## a free-standing (011) film of 8 cation layers cut from polar orthorhombic (Pca21) Hf0.5Zr0.5O2, polar axis c, Hf and Zr in alternate planes, bare
r2SCAN+rVV10 results
remark: not checked against measurements; it may have no barrier to the lower form; only metastable
average M–O_2c bond length on the positive polar face: 2.01 Å
mean Bader charge qB of μ_2-O at the surface on the positive side of the polarization: -1.27 e
average M–O_3c bond length on the positive polar face: 2.14 Å
mean Bader charge qB of μ_3-O at the surface on the positive side of the polarization: -1.32 e

## substrate-free ZrO2 film with a thickness of 8 cation layers, cut parallel to the (011) plane of the polar Pca21 crystal, polar direction c, 3 O → 2 N exchanges at a density of 1 per 38 Å² on each side
r2SCAN+rVV10 results
remark: not checked against measurements
average M–O_2c bond length on the positive polar face: 2.03 Å
mean Bader charge qB of μ_2-O at the surface on the positive side of the polarization: -1.33 e

## a free-standing (100) film of 6 cation layers cut from cubic (fluorite, Fm-3m) CeO2, at +2% biaxial strain, bare
r2SCAN+rVV10 results
remark: not checked against measurements
average surface M–O_2c bond length: 2.20 Å
avg. Bader charge of surface O (CN = 2): -1.12 e
average surface M–O_4c bond length: 2.39 Å
avg. Bader charge of surface O (CN = 4): -1.23 e